Simulation summary

HSE06 predicts that a Pt_{Si} center in 4H-silicon carbide (4H polytype, charge -2, spin 1, on the hexagonal site of Si, about C3v symmetry, nucleus: C with 4 Si at 1.86 to 1.90 Å, 4.78 Å from the atom with the most spin, mean of 3 alike) (remark: the ground state is unsure) has an A_iso(¹³C) of 1.87 MHz, a b(¹³C) (where A∥ = a + 2b) of 0.28 MHz, an integrated spin magnetization in the atom's Voronoi volume of 0.004 electrons and a p-orbital spin population in the atom's PAW sphere of 0.002 electrons. PBEsol on HSE06 geometries predicts that a nearest-neighbor Sn_{C}–B_{C} pair in cubic diamond (carbon) (charge 0, spin 1/2, about C3v symmetry, nucleus: C with 4 C at 1.52 to 1.55 Å, 5.47 Å from the atom with the most spin, mean of 3 alike) has an A_iso(¹³C) of 3.87 MHz, a b(¹³C) (where A∥ = a + 2b) of 0.91 MHz and an integrated spin magnetization in the atom's Voronoi volume of 0.006 electrons.